Calculated properties

Within GGA-PBEsol, ZnGaInO4 [#160] (uniaxial strain ∥ [11-20]: -3%) (remark: doubtful) is found to have a mean electronic relative permittivity of 4.607 and a long-wavelength refractive index (mean over directions) of 2.146. In experiments on unstrained ZnGaInO4 (phase not stated), the electronic permittivity is 3.6.
Al4PAs3 [Pmm2] was studied in GGA-PBEsol (remark: doubtful), where its mean electronic relative permittivity equals 9.264, its mean lattice thermal conductivity at 300 K equals 43.03 W/(m K), its mean lattice thermal conductivity at 300 K with a single isotope of each element equals 43.03 W/(m K) and its long-wavelength refractive index (mean over directions) equals 3.044.
Within r²SCAN, BaSrLa4Zn2O10 [I422] is found to have a mean electronic relative permittivity of 4.398, a long-wavelength refractive index (mean over directions) of 2.097 and a birefringence (extraordinary less ordinary index) of -0.037.
Within GGA-PBEsol, ZnScPO [#129] (remark: doubtful) is found to have a mean electronic relative permittivity of 12.18 and a long-wavelength refractive index (mean over directions) of 3.490.